DFT results

BaAg2SnS2Se2 (C2) | vdW-DF3-opt1 (remark: doubtful: it includes the strain energy of another functional's geometry) | E_form: -0.80 eV per atom
Ag2SnSSe2 (Cmc2_1) | AM05 | E_form: -0.16 eV per atom
Ti4IrPt (P4/mmm) | r²SCAN+D3(BJ)-ATM+SOC | computed band gap: 0.00 eV
lithium hydride (R3m) | TPSSh | computed direct gap Eg,dir: 4.310 eV
LaCu2Al (P6_3/mmc) | PET-OMat-S (machine-learned potential) | G_VRH: 29.03 GPa | polycrystalline Young's modulus (Hill): 76.54 GPa | elastic stiffness constant C11: 132.9 GPa | elastic stiffness constant C12: 51.78 GPa | elastic stiffness constant C13: 49.16 GPa | elastic stiffness constant C33: 83.21 GPa
ScHfRuPt (F-43m) | r²SCAN+rVV10 | volume: 17.0 Å³/atom
CuGaSnTe4 (I-4) | PBEsol | computed band gap: 0.00 eV
ordered NaSe0.5S0.5 (P6_3mc) | LDA (remark: doubtful) | static relative permittivity: 8.8
InAl2N3 (P3m1), -2% uniaxial strain along [0001] | r2SCAN | mean transverse strain ε_trans: 0.437 %
Zr4InAl (P-6m2) | PBEsol (remark: without LO-TO splitting) | highest phonon wavenumber at q = 0 (without LO–TO splitting): 278 cm^-1
CsKAgSb (P2_1/m) | r2SCAN | volume: 38.0 Å³/atom
Ge3S2Se4 (P-3m1) | HSE06 (remark: doubtful) | computed band gap: 0.27 eV
ordered EuPd2As0.5P1.5 (Amm2) | r2SCAN | wavenumber of the lowest-lying optical phonon at the Brillouin zone centre (negative if imaginary): 70.77 cm^-1
Ba2AgSb (Fm-3m), keeping the Ca2AgSb lattice | HSEsol | computed direct gap Eg,dir: 0.509 eV
TiCu2Zn (F-43m) | HISS | computed band gap: 0.00 eV
CdScAsSe (R3m) | PBEsol (remark: doubtful: it relaxed to a cell whose proportions differ from the given one's by over 8%) | mean high-frequency relative permittivity: 8.151 | orientationally averaged refractive index in the long-wavelength limit: 2.855 | signed birefringence (nε − nω): 0.175
NbRuBi (F-43m) | PBEsol | B0: 167 GPa
WGe2 (I4/mmm), +1% biaxial strain in the (001) plane | r2SCAN | cell parameter a: 3.356 Å | c-axis lattice parameter: 8.145 Å | crystal density: 11.91 g cm⁻³ | ⟨dNN⟩: 2.668 Å | distance from tungsten to the closest atom in its first coordination shell: 2.716 Å | longest W bond length in the first coordination shell: 2.751 Å [measured: WGe2 (MoSi2 type, I4/mmm): a = 3.32, c = 8.192 Å (Ge-rich limit of homogeneity range, quenched from 77 kbar synthesis, X-ray powder diffraction); unstrained WGe2 (MoSi2 type, I4/mmm): density 12.1 g/cm³ (X-ray density, Ge-rich limit of homogeneity range, X-ray powder diffraction)]
BaGeTe2 (R-3m) | WC | CBM effective mass: 0.19 mₑ
ScHfAu2 (Fm-3m) | PBEsol | volume: 18.9 Å³/atom
NaBaAgSnTe4 (I-4) | SCAN (remark: doubtful: it includes the strain energy of another functional's geometry) | E_form: -0.79 eV per atom
LuBiO3 (R-3), 8 GPa | WC | computed band gap: 2.48 eV
ordered Sn0.2Ge0.6Si0.2 (Imm2) | HSE06 | E_form: 0.07 eV per atom
zinc blende cadmium telluride (F-43m), +1% equibiaxial strain in (110) | DD-RSH-CAM | computed band gap: 1.62 eV [measured: unstrained CdTe (sphalerite, F-43m): band gap 1.5 eV (at Γ)]
LaAuOS (Cmme) | MACE-MPA-0+D3(BJ) (machine-learned potential) (remark: without LO-TO splitting) | highest phonon wavenumber at q = 0 (without LO–TO splitting): 454 cm^-1
Sc2CH2 (P-3m1), +0.5% equibiaxial strain in (0001) | PET-OMat-S (machine-learned potential) | volume: 10.9 Å³/atom
ordered BeZn0.5Cd0.5Se2 (Pc) | MACE-MPA-0 (machine-learned potential) | volume: 21.7 Å³/atom
CaYTeSe (Cm) | PBEsol | volume: 26.5 Å³/atom
CuC2NH2Br (P-1), +2.4% biaxial strain parallel to (010), zero out-of-plane strain | rVV10 | wavenumber of the lowest-lying optical phonon at the Brillouin zone centre (negative if imaginary): 22.32 cm^-1
Na2CaCl4 (C2/m) | r²SCAN+D3(BJ) (remark: without LO-TO splitting) | highest phonon wavenumber at q = 0 (without LO–TO splitting): 275 cm^-1
YAgZnAl2 (I4mm), keeping the YCuZnAl2 lattice | HSE12s | computed band gap: 0.00 eV
Sc2RuCo3 (R-3m) | r2SCAN (remark: without LO-TO splitting) | highest phonon wavenumber at q = 0 (without LO–TO splitting): 323 cm^-1